DFT results

DFT (r2SCAN) run on WCo [R3̄m] finished: formation energy = 0.09 eV per atom
DFT (r2SCAN) run on Heusler Cu₂MnIn finished: mean ε2 over 800–2500 nm (interband only, no Drude term) = 11
DFT (r2SCAN) run on ScPd₆Cu [P4/mmm] finished: formation energy = -0.45 eV per atom
DFT (r2SCAN) run on Ni4RuZn5 [Pmmm] finished: DOS(EF) = 0.37 per eV per atom
DFT (r2SCAN) run on C₁₂H₈IN₃ [P1̄] finished: r2SCAN band gap before spin-orbit correction = 3.02 eV
r²SCAN+rVV10 run on Ba2Pd4SnBi3 [P-4m2] finished: interband imaginary permittivity ε″ at 0.5 eV = 70, interband imaginary permittivity ε″ at 0.75 eV = 35, interband imaginary permittivity ε″ at 1 eV = 24, interband imaginary permittivity ε″ at 1.25 eV = 20, interband imaginary permittivity ε″ at 1.5 eV = 14, interband imaginary permittivity ε″ at 2 eV = 7.0
DFT (r2SCAN) run on CsRbCuF₄ [Cmcm] finished: electron density-of-states effective mass = 7.4 m₀, effective conduction band density of states (300 K) = 5.1e+20 cm^-3, energy separation to the next conduction band of the same spin = 0.15 eV, effective mass of holes = 1.8 m₀, hole density-of-states effective mass = 3.8 m₀, Nv at 300 K = 1.8e+20 cm^-3
DFT (r2SCAN) run on LaSbO₂Se [Cmcm] finished: electron effective mass = 0.66 m₀
r²SCAN+rVV10 run on C₁₄H₁₇NO₅ [P2₁] finished: main component Vzz of the EFG tensor at N = -3.23 ×10²¹ V/m², N-site field-gradient asymmetry parameter = 0.11, N NQCC (absolute value) = 1.60 MHz, highest ν_NQR(N) = 1.24 MHz
r²SCAN+U run on KUPuCl₆ [P3̄1c] finished: computed bandgap energy = 0.95 eV
hybrid DFT (HSE06) run on LaH₂Br [R3̄m] finished: computed bandgap energy = 3.16 eV
DFT (r2SCAN) run on Al₂CrS₄ [I4̄] finished: electron density-of-states effective mass = 6.2 m₀, effective conduction band density of states (300 K) = 3.8e+20 cm^-3, energy separation to the next conduction band of the same spin = 1.63 eV, effective mass of holes = 12 m₀, hole density-of-states effective mass = 13 m₀, Nv at 300 K = 1.1e+21 cm^-3